r²SCAN predicts that Ca on Al's site next to interstitial H in α-Al2O3 (R-3c) (in its lowest form at each charge) (remark: the supercell may bias an open shell's anisotropy; not checked against measurements) has a slope of defect formation energy vs. (001) biaxial tensile strain, charge state +1, Fermi level at VBM of -325 meV/%, a dE_f/dε for uniaxial stress ∥ [100] (ε > 0 in tension, q = +1, E_F = E_VBM, min. over orientations) of -153 meV/% and an upper limit over orientations of the formation energy vs. tensile strain slope, uniaxial stress along [100], charge +1, Fermi energy at the valence band edge of -72 meV/%.
rev-vdW-DF2 gives an F-atom adlayer on ZrSi2(021) (Si-terminated) (axes c < a < b, 9.8 F atoms/nm²) (remark: this method missed its lab check on pure metals) a layer adsorption energy per F atom, referenced to HF(g) minus ½ H2(g), exothermic negative of -1.30 eV.
r2SCAN+rVV10 with HSE06 band edges gives a Cr interstitial defect in Ge4S3Se (P-1, No. 2) (ordered alloy, under the most favorable growth conditions for the defect, Δμ_Cr = -1.76 eV relative to the elemental phase) (remark: a lower state may be missing; an unsure finite-size correction; not checked against measurements) a formation energy (charge +4, Fermi level at VBM) of 1.77 eV.
r2SCAN+rVV10 gives one Ar atom in hydrogenated silicon-rich silicon nitride (SRN, a-SiN:H, H atomic fraction 13%) represented by Si52N56H16 (static geometry at the minimum-energy site of one simulation cell, centre 2.39 Å from the closest atom of the guest-free glass, closest contact Ar···H = 2.58 Å) (remark: the glass is a bond-switching model) a Bader charge on Ar of -0.02 e, a maximum displacement magnitude among the glass matrix atoms of 0.20 Å and a glass-network distortion energy ΔE_dist of 0.04 eV.
r²SCAN predicts that a Ga atom (bonded to 4 O; 3.54 Å from the defect) at an O vacancy holding one H (charge +1; as H on metal; the missing O was bonded to 1 Ga and 3 Zn; nearest metals Zn at 1.8 Å, Zn at 1.9 Å, Zn at 2.8 Å, Ga at 3.0 Å and Zn at 3.2 Å) in a-Ga-Zn-O (cation ratio Ga:Zn = 1:2) (remark: such values missed their lab check; a learned potential made the glass; includes a lasting rearrangement of the glass) has a ⁷¹Ga quadrupolar coupling constant C_Q of 8.9 MHz and an electric-field-gradient (EFG) asymmetry η of 0.88.
r²SCAN predicts that an ordered alloy with Ge on 1 of 8 Ga sites in GaN (P63mc) (wurtzite structure, neutral Ga7GeN8 cell of symmetry P3m1, in tension along [0001], other stresses relaxed) (remark: run without spin, though a magnetic state lies lower at the highest stress) has a deformation energy ΔE at 1% strain in tension of 1.0 meV atom⁻¹, a deformation energy ΔE at 2.5% strain in tension of 6.3 meV atom⁻¹, a deformation energy ΔE at 5% strain in tension of 25.0 meV atom⁻¹, a deformation energy ΔE at 7.5% strain in tension of 54.7 meV atom⁻¹, a deformation energy ΔE at 10% strain in tension of 93.5 meV atom⁻¹ and a deformation energy ΔE at 11.2% strain in tension of 115.4 meV atom⁻¹.
PBE0-D3(BJ)/SMD//B3LYP-D4 gives aqueous Si-N acid hydrolysis of Si(NH2)2(OH)-NHSiH3 (SiN cluster model) with H3O⁺ (4 additional explicit H₂O, etchant at 1 mol L⁻¹, associative reaction path) (remark: this method missed its lab check) a Gibbs energy change ΔG for forming the prereaction complex from the separated reactants at 25 °C of -27.9 kJ/mol, a G(TS1) − G(separated reactants) for Si–O formation at 25 °C of -3.0 kJ/mol, a ΔG for forming the first intermediate, an adduct, from the separate reactants at 25 °C of -23.3 kJ/mol, a ΔG(separated reactants → adduct Int2) at 25 °C of -14.6 kJ/mol, a free energy of adduct intermediate IM3 with respect to the isolated reactants at 25 °C of -70.1 kJ/mol and a ΔG‡ of TS4 measured from the separated reactants (Si–O bond-forming step, 25 °C) of -13.7 kJ/mol.
PBEsol on HSE06 geometries gives F on O's site next to In on Hf's site in monoclinic HfO2 (P21/c) (charge -1, spin 1/2, on the O site with 3 Hf at a mean 2.08 Å, about C1 symmetry, nucleus: O with 3 Hf at 2.07 to 2.19 Å and 1 In at 2.41 Å, 2.41 Å from the atom with the most spin) (remark: this charge is never the stable one) a ¹⁷O A_iso of -64.2 MHz, an electron–nuclear dipolar coupling constant T for ¹⁷O (A∥ = A_iso + 2T) of -3.11 MHz, a ¹⁷O quadrupole coupling constant of -1.19 MHz and a N↑ − N↓ in the atom's Voronoi cell of 0.049 electrons.
HSE06 predicts that the complex formed by Sn at the Si position and S at the O position in alpha-quartz O2Si (charge +1, spin 1/2, about C1 symmetry, nucleus: S with 1 Si at 2.17 Å and 1 Sn at 2.45 Å, part of the defect and with the most spin) (remark: the isotropic part lacks core polarization) has a smallest-magnitude principal value of the ³³S hyperfine tensor of -62.4 MHz, an intermediate-magnitude principal value of the ³³S hyperfine tensor of -65.1 MHz and a largest-magnitude principal component of A(³³S) of 187 MHz.
r²SCAN gives Se on Si's site near the interface of pseudomorphic Si0.75Ge0.25 on Si(001) (Δz = 2.0 Å into Si from interface 1, site with coordination 4 (all Si)) (remark: one site in one model; the same calculation in HSE06 missed its lab check) an effective correlation energy U for defect charge q = +1 of 0.35 eV.
HSE06 predicts that a near-interfacial V_Ge center in a HfO2-on-Ge(001) stack (3.2 Å inside the Ge from Ge/HfO2 interface 1 (top (001) face of Ge), site with 4 bonds to Ge) (remark: one site in one model; this method missed its lab check) has an isotropic hyperfine coupling constant A_iso of the 73Ge nucleus with the most spin density, charge state -1 of -168.4 MHz.
rev-vdW-DF2 gives an ordered monolayer of the sulfonic acid C4H10O3S (R-SO3H → RSO3* + ½ H2, R = butyl) on bare Au(111) substrate (packing density 3.43 molecules/nm², 1 per supercell) (remark: without the herringbone reconstruction) a N_gauche in the tails of 0 per cell, an average number of molecule–surface bonds of 2 per molecule and an average length of the bonds between the molecule's oxygen and surface gold of 2.29 Å.
r2SCAN on HSE06 geometries gives the complex formed by Si at the Hf position and F at the O position in HfO4Zr (Pc, No. 7) (ferroelectric orthorhombic phase with alternating (001) planes of Hf and Zr, q = 0, S = 1/2, at the O site neighboring 2 Hf and 1 Zr at 2.11 Å on average, near-C1 symmetry) (remark: this charge is never the stable one) a total spin-up minus spin-down population of the F atoms of 0.04 electrons, a total spin-up minus spin-down population of the Hf atoms of 0.02 electrons, a total spin-up minus spin-down population of the O atoms of 0.30 electrons, a total spin-up minus spin-down population of the Si atoms of 0.59 electrons and a total spin-up minus spin-down population of the Zr atoms of 0.04 electrons.
r2SCAN with semicore states gives a Zn atom (bonded to 4 O at 1.90 to 2.10 Å) in amorphous In-Ga-Zn-O (In:Ga:Zn = 1:3:6) (quenched sample no. 8, free of defects) (remark: such values missed their lab check; a learned potential made the glass) a C_Q (e²qQ/h) of ⁶⁷Zn of -21.3 MHz.
rev-vdW-DF2 gives bromine transfer from adsorbed HfBr4 to the Si-terminated HfSi(210) surface (b < c < a setting) to form adsorbed HfBr3 (remark: this method missed its lab check) an E_a from the adsorbed reactant of 0.38 eV and a transition-state level on the energy profile, with the gas-phase reactant as zero of -2.42 eV.
HSE06 on r2SCAN+rVV10 geometries predicts that antipolar o-HfO2 (Pbca) with 6.25% Y cation substitution compensated by 1.56% vacancies on the O sublattice (film constrained in plane to the (001) net of the polar phase, biaxially strained by +1%, own lowest-energy orientation, alloy modeled by one Hf30Y2O63 SQS) (remark: not checked against measurements) has an energy above the polar Pca2_1 film of -9.2 meV per formula unit.
r2SCAN+rVV10 predicts that a shorted capacitor of polar (Pca21) Hf0.5Zr0.5O2 (001) between Mo(110) electrodes (8 cation planes thick, ordered alloy, bcc Mo strained to fit the film, abrupt single-domain model, polarization counted from cubic fluorite, with Ti in place of the metal of the electrode's first plane at its top interface) (remark: not checked against measurements) has an areal energy difference ΔE/A (polarised up minus polarised down) of 0.64 J/m^2 and a top electrode (TE) bias at which neither polarisation direction is energetically favoured (first-order approximation) of -0.64 V.
r2SCAN molecular dynamics gives the recoil ejection of MoO from the surface of monolayer of MoS2, then modified (S replaced by 2 O: 2.9 per nm²) (kick along the outward normal to the group MoO as a whole, which has 1 Mo-S and 3 Mo-O bonds to the surface and whose Mo lies 1.53 Å below the highest atom, 1.40 nm² cell at 0 K) (remark: not checked against measurements) a kinetic energy left in the outward centre-of-mass motion of MoO3S once free of the surface, estimated for a recoil of 9.188 eV of 0.67 eV, a kinetic energy left in the outward centre-of-mass motion of MoO3S once free of the surface, estimated for a recoil of 9.674 eV of 1.04 eV and a kinetic energy left in the outward centre-of-mass motion of MoO3S once free of the surface, estimated for a recoil of 14.06 eV of 4.64 eV.
r²SCAN predicts that an O atom (of a hydroxyl; neighbours Ga at 1.96 Å (which has 5 O), In at 2.17 Å (4 O); H at 0.978 Å; 0.98 Å from the defect) at interstitial H (charge -1; as a hydroxyl; nearest metals Ga at 2.4 Å, In at 2.8 Å, Ga at 2.9 Å, Ga at 3.1 Å and Ga at 3.4 Å) in a-In-Ga-O (cation ratio In:Ga = 1:2) (remark: such values missed their lab check; a learned potential made the glass; metals trap two of the electrons, and in HSE06 such forms are almost never as stable as charge +1; the sign means little, as η is near 1) has an oxygen-17 quadrupolar coupling C_Q of 6.08 MHz and an electric-field-gradient (EFG) asymmetry η of 0.95.
B3LYP-D4/C-PCM predicts that the third TS of the aqueous Ga(OH)2(H2O)-PH2 + H3PO4 reaction (Ga-P bond-breaking pathway, cluster model of GaP) (2 further explicit waters, etchant at 1 mol/L, a path on which the metal first binds the new group; at this point: Ga-P breaks) has a Ga(central)–P(leaving) bond length of 3.101 Å and an unsigned wavenumber of the imaginary mode of 48 cm-1.
PBEsol gives diffusion of the Co vacancy along the Σ5 (310)[001] symmetric tilt grain boundary in fluorite CoSi2 (remark: not checked against measurements) a migration barrier along [001] of 2.23 eV, a migration barrier along the easiest direction, referenced to bulk of -0.33 eV and a migration barrier in the easiest direction minus the bulk's, plus the segregation energy of -1.36 eV.
r2SCAN+rVV10 on r2SCAN geometries predicts that an Mo atom dissolved interstitially in amorphous Sc2O3 (+2 charge state, Fermi level at the middle of the gap, averaged over supercells using the most stable site in each) (remark: not checked against measurements; a learned potential made the glass; charge or spin leaves the guest in some cells) has a solution energy with respect to elemental bulk Mo of 0.84 eV and an incorporation energy relative to an isolated Mo atom of -5.15 eV.
DD-PBE0 on HSE06 geometries gives the complex formed by N at the O position and Mg at the Zr position in monoclinic O2Zr (P21/c, No. 14) (charge 0, spin 1/2, on the O site with 3 Zr at a mean 2.09 Å, about C1 symmetry, nucleus: Zr with 6 O at 2.11 to 2.22 Å and 1 N at 2.24 Å, 2.24 Å from the atom with the most spin) a ⁹¹Zr quadrupole coupling constant C_Q of -22.5 MHz and a N↑ − N↓ in the atom's Voronoi cell of -0.007 electrons.
PBEsol gives a single O adatom on clean GaAs(110) (remark: the same calculation in r2SCAN+rVV10 missed its lab check on barriers; the saddle lies beneath the surface) a minimum activation energy for surface diffusion by hopping of 1.722 eV and an activation energy for surface diffusion by hopping, second-lowest-barrier direction of 1.775 eV.